| Compound | Symmetry | Theory | Critical temperature within the anisotropic Migdal–Eliashberg formalism [K] | measured |
|---|---|---|---|---|
| InPb3 | Pm-3m, #221 | anisotropic Eliashberg theory in PBEsol | 4.9 | - |
| Ba4AuHgSb2 | P4/mmm, #123 | anisotropic Eliashberg theory in PBEsol | 2.4 | - |
| SrIrSi | P213, #198 | anisotropic Eliashberg theory in PBEsol | 9.6 | - |
| Sc2Tl2C | P-3m1 | anisotropic Eliashberg theory in PBEsol | 0.0 | - |
| ZrSnTe | P4/nmm, #129 | anisotropic Eliashberg theory in PBEsol | 0.0 | - |
| NbBeSi | P-6m2, #187 | anisotropic Eliashberg theory in PBEsol | 0.7 | - |
| MoTcZn | I4mm, #107 | anisotropic Eliashberg theory in PBEsol | 12.8 | - |
| BaAuSn3 | P4/nmm | anisotropic Eliashberg theory in PBEsol | 0.2 | - |
| LiMg2Zr | P4/mmm, #123 | anisotropic Eliashberg theory in PBEsol | 2.9 | - |
| lanthanum sesquicarbide | C2/m, #12 | anisotropic Eliashberg theory in PBEsol | 5.4 | La2C3 (Pu2C3 type, I-43d): superconducting temperature = 13.2 K |
| Lu2NiPd | P4/mmm, #123 | anisotropic Eliashberg theory in PBEsol | 0.0 | - |
| TiReTc2 | I4/mmm | anisotropic Eliashberg theory in PBEsol | 9.9 | - |
| B2 ruthenium monosilicide | - | anisotropic Eliashberg theory in PBEsol | 0.0 | - |
| SrCuGe3 | I4mm | anisotropic Eliashberg theory in PBEsol | 0.2 | - |
| LiCoTe2 | P-3m1, #164 | anisotropic Eliashberg theory in PBEsol | 0.0 | - |
| NbBeZn | Imma | anisotropic Eliashberg theory in PBEsol | 0.0 | - |
| Li5H | R-3m, #166 | anisotropic Eliashberg theory in PBEsol | 4.0 | - |
| RhBe4Ge | F-43m | anisotropic Eliashberg theory in PBEsol | 0.1 | - |
| Ti3TaIn2C2 | P3m1, #156 | anisotropic Eliashberg theory in PBEsol | 0.1 | - |
| Sc2BeZn3 | R-3m, #166 | anisotropic Eliashberg theory in PBEsol | 2.2 | - |
| SrCu4Ag | Cmmm | anisotropic Eliashberg theory in PBEsol | 0.0 | - |
| Ti6CO2 | P-31m, #162 | anisotropic Eliashberg theory in PBEsol | 10.4 | - |
| lutetium tritelluride | Cmcm, #63 | anisotropic Eliashberg theory in PBEsol | 0.1 | - |
| AgCuSe2 | P-4m2 | anisotropic Eliashberg theory in PBEsol | 1.2 | - |